| compound | symmetry | system | method | remark | ionization energy from the highest occupied level of the S-containing surface [eV] |
|---|---|---|---|---|---|
| AlN | P63mc, #186 | cleavage through a sheet of S on N sites in the (10-10) plane, wurtzite-type, S sheet concentration 1.62 nm⁻², i.e. 1 per 4 (1×1) cells of the plane, no net charge, original interplanar gap of 1.79 Å at the cut, each half ending in Al and N, S at the surface following cleavage and relaxation | r2SCAN meta-GGA | may depend on the slab's thickness; may be a surface state | 4.13 |